With rev-vdW-DF2, we obtain for Ti3NbGa2N2 in P3m1 a density of electronic states g(E) within roughly 0.2 eV on either side of the Fermi level of 0.488 states/eV per atom.